Task: estimate the PBE result for antiferrodistortive STO.
Answer: mass per unit volume 4.998 g cm⁻³, ⟨dNN⟩ 2.111 Å, a-axis length 5.557 Å, unit-cell edge length c 7.896 Å and avg. NN distance at the Ti site (6 neighbors) 1.973 Å
In the lab, it shows a = 5.51, c = 7.798 Å (tetragonal, below 105 K). In the lab, SrTiO3 (Pm-3m) shows a density of 5.11 g/cm³ (theoretical full density).

Task: estimate the rev-vdW-DF2 result for Si3C2 (R3m).
Answer: mass per unit volume 3.011 g cm⁻³, ⟨dNN⟩ 1.926 Å, a-axis length 3.128 Å, unit-cell edge length c 42.28 Å and mean first-shell distance at the Si site 1.960 Å

Task: estimate the PBE+D3(BJ) result for ScGaCl6 (R3).
Answer: mass per unit volume 2.781 g cm⁻³, ⟨dNN⟩ 2.405 Å, a-axis length 6.203 Å, unit-cell edge length c 17.60 Å and avg. NN distance at the Ga site (6 neighbors) 2.394 Å

Task: estimate the r²SCAN result for In2Sn2O7 (Fd-3m).
Answer: mass per unit volume 7.175 g cm⁻³, ⟨dNN⟩ 2.085 Å, a-axis length 10.23 Å and avg. NN distance at the Sn site (6 neighbors) 2.036 Å

Task: estimate the PBEsol result for Cu3MgO4 (Amm2).
Answer: mass per unit volume 4.882 g cm⁻³, ⟨dNN⟩ 1.916 Å, a-axis length 3.192 Å, b lattice parameter 7.571 Å, unit-cell edge length c 7.851 Å and avg. NN distance at the Cu site (4 neighbors) 1.942 Å

Task: estimate the PBE result for Bi4InGa3 (Cm).
Answer: mass per unit volume 6.853 g cm⁻³, ⟨dNN⟩ 2.811 Å, a-axis length 17.17 Å, b lattice parameter 4.618 Å, unit-cell edge length c 8.006 Å and conventional-cell β 117.7 degrees

Q: What does PBEsol give for MgZnTe2 (P3m1)?
A: The mass per unit volume is 4.673 g cm⁻³, the ⟨dNN⟩ is 2.672 Å, the a-axis length is 4.401 Å, the unit-cell edge length c is 7.305 Å and the avg. NN distance at the Te site (4 neighbors) is 2.711 Å.

Task: estimate the LDA result for PdNiSi2 (Pmc21).
Answer: mass per unit volume 7.092 g cm⁻³, ⟨dNN⟩ 2.311 Å, a-axis length 3.366 Å, b lattice parameter 5.794 Å, unit-cell edge length c 5.314 Å and avg. NN distance at the Ni site (10 neighbors) 2.497 Å

Task: estimate the PBE result for CdZn2S2Te (Imm2).
Answer: mass per unit volume 4.824 g cm⁻³, ⟨dNN⟩ 2.471 Å, a-axis length 4.098 Å, b lattice parameter 4.158 Å, unit-cell edge length c 17.57 Å and avg. NN distance at the Cd site (4 neighbors) 2.686 Å

Task: estimate the LDA result for GeSSe (Pc).
Answer: mass per unit volume 4.294 g cm⁻³, ⟨dNN⟩ 2.269 Å, a-axis length 6.106 Å, b lattice parameter 7.744 Å, unit-cell edge length c 6.129 Å and conventional-cell β 101.4 degrees
Experimentally, GeSSe (β) has a density of 3.6 g/cm³ (after shock compression).

Q: What does PBEsol give for RhKRbF6 (F-43m) (-0.75% strain applied along the [001] axis)?
A: The mass per unit volume is 3.832 g cm⁻³, the ⟨dNN⟩ is 2.158 Å, the minimum first-shell coordination distance d_min of Rb is 2.969 Å and the distance from rubidium to the furthest atom in its first coordination sphere is 2.983 Å.

Task: estimate the PBE result for K (Im-3m).
Answer: mass per unit volume 0.881 g cm⁻³
In the lab, it shows a density of 860 kg/m³ (at STP).

Q: What does PBE give for Pb5STe4 (R3m)?
A: The mass per unit volume is 5.925 g cm⁻³, the ⟨dNN⟩ is 3.017 Å, the a-axis length is 4.486 Å, the unit-cell edge length c is 76.16 Å and the avg. NN distance at the Pb site (4 neighbors) is 3.148 Å.

Task: estimate the PBEsol result for Cu10HfCa (P6/mmm).
Answer: mass per unit volume 8.537 g cm⁻³, ⟨dNN⟩ 2.508 Å, a-axis length 4.875 Å, unit-cell edge length c 8.070 Å and mean first-shell distance at the Cu site 2.543 Å

Task: estimate the r²SCAN result for WSnNa2O6 (R-3).
Answer: mass per unit volume 6.308 g cm⁻³, ⟨dNN⟩ 2.015 Å, a-axis length 5.478 Å, unit-cell edge length c 13.51 Å and mean first-shell distance at the Na site 2.475 Å

Q: What does PBE give for PdCo3SiGe (Pm)?
A: The mass per unit volume is 8.739 g cm⁻³, the ⟨dNN⟩ is 2.363 Å, the a-axis length is 5.206 Å, the b lattice parameter is 3.807 Å, the unit-cell edge length c is 7.361 Å and the conventional-cell β is 90.11 degrees.

Task: estimate the r²SCAN result for GaPO4 (I-4).
Answer: mass per unit volume 3.050 g cm⁻³, ⟨dNN⟩ 1.580 Å, a-axis length 4.913 Å, unit-cell edge length c 7.430 Å and avg. NN distance at the Ga site (4 neighbors) 1.826 Å
As measured, GaPO4 (trigonal, P3121) has a density of 3.567 g/cm³.

Q: What does PBE give for Sn11Si (Cm)?
A: The mass per unit volume is 5.234 g cm⁻³, the ⟨dNN⟩ is 2.797 Å, the a-axis length is 24.05 Å, the b lattice parameter is 4.646 Å, the unit-cell edge length c is 8.028 Å and the conventional-cell β is 109.3 degrees.

Q: What does PBEsol give for NbCa3O4 (Pm-3m)?
A: The mass per unit volume is 4.648 g cm⁻³, the ⟨dNN⟩ is 2.313 Å, the a-axis length is 4.626 Å and the avg. NN distance at the Nb site (6 neighbors) is 2.313 Å.

Q: What does r²SCAN give for Sc4Y3N7 (C2/m) (C2/m ordering, 43% unlike pairs)?
A: The mass per unit volume is 5.027 g cm⁻³, the ⟨dNN⟩ is 2.295 Å, the a-axis length is 14.48 Å, the b lattice parameter is 3.303 Å, the unit-cell edge length c is 8.119 Å and the conventional-cell β is 112.1 degrees.

Task: estimate the PBE result for SnZnTe2 (P63mc).
Answer: mass per unit volume 4.866 g cm⁻³, ⟨dNN⟩ 2.784 Å, a-axis length 4.367 Å, unit-cell edge length c 18.16 Å and avg. NN distance at the Sn site (4 neighbors) 3.206 Å

Q: What does PBE+D3(BJ) give for ReTiS2Te2 (P-6m2)?
A: The mass per unit volume is 7.262 g cm⁻³, the ⟨dNN⟩ is 2.577 Å, the a-axis length is 3.382 Å, the unit-cell edge length c is 12.78 Å and the avg. NN distance at the Ti site (6 neighbors) is 2.741 Å.

Q: What does PBE give for Hg6SSe5 (P3m1)?
A: The mass per unit volume is 7.465 g cm⁻³, the ⟨dNN⟩ is 2.685 Å, the a-axis length is 4.402 Å, the unit-cell edge length c is 21.62 Å and the avg. NN distance at the Hg site (4 neighbors) is 2.698 Å.

Q: What does PBEsol give for manganese(II) orthosilicate (Fd-3m) (remark: not the ground state)?
A: The mass per unit volume is 4.622 g cm⁻³, the ⟨dNN⟩ is 1.812 Å, the a-axis length is 8.342 Å and the avg. NN distance at the Mn site (6 neighbors) is 2.167 Å.
Experimentally, Mn2SiO4 (tephroite, Pnma) has a density of 4.043 g/cm³.